Compound; Space group; Theory; Result
GaInMgO4; Imma, #74; r²SCAN; "electron DOS effective mass 0.27 m0; effective density of states in the conduction band at 300 K 3.5e+18 cm⁻³; spacing of the two lowest CBs 2.51 eV; m_h 1.9 m0; m_h* (DOS) 1.9 m0; effective valence band density of states (300 K) 6.6e+19 cm⁻³"
Pd2AgS3; P-3m1, #164; r²SCAN; "electron DOS effective mass 0.86 m0; effective density of states in the conduction band at 300 K 2e+19 cm⁻³; spacing of the two lowest CBs 1.18 eV; m_h 0.77 m0; m_h* (DOS) 1.9 m0; effective valence band density of states (300 K) 6.5e+19 cm⁻³"
RuSe2Br6; C2/m; r2SCAN+rVV10; "electron DOS effective mass 2.1 m0; effective density of states in the conduction band at 300 K 7.7e+19 cm⁻³; spacing of the two lowest CBs 0.39 eV; m_h 1.8 m0; m_h* (DOS) 1.9 m0; effective valence band density of states (300 K) 6.4e+19 cm⁻³"
KH2F8As; C2/m, #12; r²SCAN; "electron DOS effective mass 1.1 m0; effective density of states in the conduction band at 300 K 2.8e+19 cm⁻³; spacing of the two lowest CBs 2.78 eV; m_h 7.4 m0; m_h* (DOS) 12 m0; effective valence band density of states (300 K) 1e+21 cm⁻³"
SnCsIF2; Pm, #6; r2SCAN+rVV10; "electron DOS effective mass 1.7 m0; effective density of states in the conduction band at 300 K 5.5e+19 cm⁻³; spacing of the two lowest CBs 0.54 eV; m_h 1.1 m0; m_h* (DOS) 1.4 m0; effective valence band density of states (300 K) 4e+19 cm⁻³"
K2SiH5F; I4mm, #107; r²SCAN; "electron DOS effective mass 0.58 m0; effective density of states in the conduction band at 300 K 1.1e+19 cm⁻³; spacing of the two lowest CBs 3.03 eV; m_h 1.4 m0; m_h* (DOS) 1.4 m0; effective valence band density of states (300 K) 4.2e+19 cm⁻³"
Rb2K3RuO6; C2/m; r²SCAN; "electron DOS effective mass 8.3 m0; effective density of states in the conduction band at 300 K 6e+20 cm⁻³; energy offset of the next same-spin conduction band 0.01 eV; m_h 11 m0; m_h* (DOS) 13 m0; effective valence band density of states (300 K) 1.1e+21 cm⁻³"
CuCaF5; C2/c, #15; r²SCAN; "electron DOS effective mass 12 m0; effective density of states in the conduction band at 300 K 1e+21 cm⁻³; energy offset of the next same-spin conduction band 0.00 eV; m_h 3.4 m0; m_h* (DOS) 9.7 m0; effective valence band density of states (300 K) 7.6e+20 cm⁻³"
RhBa4AsBr2; P2/m, #10; r2SCAN+rVV10; "electron DOS effective mass 1.3 m0; effective density of states in the conduction band at 300 K 3.7e+19 cm⁻³; spacing of the two lowest CBs 0.56 eV; m_h 2.8 m0; m_h* (DOS) 3.1 m0; effective valence band density of states (300 K) 1.3e+20 cm⁻³"
Ti2La2O5Se2; C2/m, #12; r²SCAN; "electron DOS effective mass 1.6 m0; effective density of states in the conduction band at 300 K 4.8e+19 cm⁻³; spacing of the two lowest CBs 0.08 eV; m_h 0.72 m0; m_h* (DOS) 1.7 m0; effective valence band density of states (300 K) 5.5e+19 cm⁻³"
Be2BrCl3; Cm; r2SCAN+rVV10; "electron DOS effective mass 0.61 m0; effective density of states in the conduction band at 300 K 1.2e+19 cm⁻³; spacing of the two lowest CBs 0.17 eV; m_h 5.4 m0; m_h* (DOS) 6.9 m0; effective valence band density of states (300 K) 4.6e+20 cm⁻³"
Ag2EuSiS4; I222, #23; r²SCAN; "electron DOS effective mass 0.22 m0; effective density of states in the conduction band at 300 K 2.6e+18 cm⁻³; energy offset of the next same-spin conduction band 0.96 eV; energy separation to the opposite-spin conduction band minimum 0.05 eV; m_h* (DOS) 41 m0; effective valence band density of states (300 K) 6.6e+21 cm⁻³"
CuYSrS3; P2_1/m, #11; r²SCAN; "electron DOS effective mass 1.1 m0; effective density of states in the conduction band at 300 K 3e+19 cm⁻³; spacing of the two lowest CBs 0.61 eV; m_h 1.5 m0; m_h* (DOS) 4.8 m0; effective valence band density of states (300 K) 2.6e+20 cm⁻³"
PuAlO3; Pm-3m, #221; r²SCAN; "electron DOS effective mass 9.8 m0; effective density of states in the conduction band at 300 K 7.7e+20 cm⁻³; energy offset of the next same-spin conduction band 0.02 eV; m_h 1.1 m0; m_h* (DOS) 1.0 m0; effective valence band density of states (300 K) 2.7e+19 cm⁻³"
Mg2VO4; I41/amd; r2SCAN+U; "electron DOS effective mass 5.8 m0; effective density of states in the conduction band at 300 K 3.5e+20 cm⁻³; energy offset of the next same-spin conduction band 0.00 eV; energy separation to the opposite-spin conduction band minimum 0.88 eV; m_h 4.2 m0; m_h* (DOS) 3.7 m0"
Fr2SiB4O9; C2, #5; r²SCAN; "electron DOS effective mass 0.49 m0; effective density of states in the conduction band at 300 K 8.6e+18 cm⁻³; spacing of the two lowest CBs 1.46 eV; m_h 16 m0; m_h* (DOS) 19 m0; effective valence band density of states (300 K) 2.1e+21 cm⁻³"
AgCuF3; P21/c; r²SCAN; "electron DOS effective mass 12 m0; effective density of states in the conduction band at 300 K 1.1e+21 cm⁻³; energy offset of the next same-spin conduction band 0.00 eV; m_h 8.3 m0; m_h* (DOS) 9.8 m0; effective valence band density of states (300 K) 7.7e+20 cm⁻³"
CrPTe; P2_13, #198; r²SCAN; "electron DOS effective mass 3.5 m0; effective density of states in the conduction band at 300 K 1.7e+20 cm⁻³; energy offset of the next same-spin conduction band 0.00 eV; energy separation to the opposite-spin conduction band minimum 0.30 eV; m_h 0.36 m0; m_h* (DOS) 1.2 m0"
Na2LaYO4; P2/m; r²SCAN; "electron DOS effective mass 0.75 m0; effective density of states in the conduction band at 300 K 1.6e+19 cm⁻³; spacing of the two lowest CBs 0.18 eV; m_h 1.6 m0; m_h* (DOS) 2.2 m0; effective valence band density of states (300 K) 8.1e+19 cm⁻³"
MnScInS3; Pnma; r²SCAN; "electron DOS effective mass 2.4 m0; effective density of states in the conduction band at 300 K 9.2e+19 cm⁻³; energy offset of the next same-spin conduction band 0.00 eV; m_h 2.0 m0; m_h* (DOS) 3.2 m0; effective valence band density of states (300 K) 1.4e+20 cm⁻³"
Na2Mg(SO4)2·16H2O; P-1; r2SCAN+rVV10; "electron DOS effective mass 0.55 m0; effective density of states in the conduction band at 300 K 1e+19 cm⁻³; spacing of the two lowest CBs 0.56 eV; m_h* (DOS) 29 m0; effective valence band density of states (300 K) 3.9e+21 cm⁻³; energy spacing of the two uppermost valence bands 0.00 eV"
AuAgCs2Cl6; I4/mmm, #139; r2SCAN+rVV10; "electron DOS effective mass 2.4 m0; effective density of states in the conduction band at 300 K 9.4e+19 cm⁻³; spacing of the two lowest CBs 3.43 eV; m_h 0.49 m0; m_h* (DOS) 1.4 m0; effective valence band density of states (300 K) 4e+19 cm⁻³"
CdYRbCl6; P-31c, #163; r2SCAN+rVV10; "electron DOS effective mass 1.2 m0; effective density of states in the conduction band at 300 K 3.3e+19 cm⁻³; spacing of the two lowest CBs 0.00 eV; m_h 14 m0; m_h* (DOS) 14 m0; effective valence band density of states (300 K) 1.4e+21 cm⁻³"
La2N2S; C2/c, #15; r²SCAN; "electron DOS effective mass 0.61 m0; effective density of states in the conduction band at 300 K 1.2e+19 cm⁻³; spacing of the two lowest CBs 0.54 eV; m_h 0.74 m0; m_h* (DOS) 2.6 m0; effective valence band density of states (300 K) 1e+20 cm⁻³"
LiNiO2; P21/c; r2SCAN+U; "electron DOS effective mass 10 m0; effective density of states in the conduction band at 300 K 8e+20 cm⁻³; energy offset of the next same-spin conduction band 0.00 eV; m_h 1.4 m0; m_h* (DOS) 1.8 m0; effective valence band density of states (300 K) 6.1e+19 cm⁻³"
MnNiTeO6; P4_2nm, #102; r2SCAN+U; "electron DOS effective mass 0.48 m0; effective density of states in the conduction band at 300 K 8.2e+18 cm⁻³; energy offset of the next same-spin conduction band 0.08 eV; energy separation to the opposite-spin conduction band minimum 1.11 eV; m_h 2.3 m0; m_h* (DOS) 4.2 m0"
Zn2PN3; Cmc2_1, #36; r²SCAN; "electron DOS effective mass 0.33 m0; effective density of states in the conduction band at 300 K 4.8e+18 cm⁻³; spacing of the two lowest CBs 1.92 eV; m_h 0.90 m0; m_h* (DOS) 1.6 m0; effective valence band density of states (300 K) 5e+19 cm⁻³"
HgMgS2; Cm, #8; r²SCAN; "electron DOS effective mass 0.24 m0; effective density of states in the conduction band at 300 K 3e+18 cm⁻³; spacing of the two lowest CBs 2.69 eV; m_h 1.5 m0; m_h* (DOS) 3.9 m0; effective valence band density of states (300 K) 1.9e+20 cm⁻³"
Ga5Bi3O12; Ia-3d, #230; r²SCAN; "electron DOS effective mass 7.6 m0; effective density of states in the conduction band at 300 K 5.3e+20 cm⁻³; spacing of the two lowest CBs 0.00 eV; m_h 2.0 m0; m_h* (DOS) 3.0 m0; effective valence band density of states (300 K) 1.3e+20 cm⁻³"
NaCs3Se2; Ibam, #72; r2SCAN+rVV10; "electron DOS effective mass 0.32 m0; effective density of states in the conduction band at 300 K 4.5e+18 cm⁻³; spacing of the two lowest CBs 0.60 eV; m_h 3.4 m0; m_h* (DOS) 6.2 m0; effective valence band density of states (300 K) 3.9e+20 cm⁻³"
AuCsPSe2S; C2/m, #12; r2SCAN+rVV10; "electron DOS effective mass 0.85 m0; effective density of states in the conduction band at 300 K 2e+19 cm⁻³; spacing of the two lowest CBs 0.38 eV; m_h 1.1 m0; m_h* (DOS) 2.2 m0; effective valence band density of states (300 K) 8.3e+19 cm⁻³"
SrTl2LiBr5; Cmc2_1, #36; r2SCAN+rVV10; "electron DOS effective mass 0.48 m0; effective density of states in the conduction band at 300 K 8.2e+18 cm⁻³; spacing of the two lowest CBs 0.45 eV; m_h 0.86 m0; m_h* (DOS) 1.6 m0; effective valence band density of states (300 K) 5.1e+19 cm⁻³"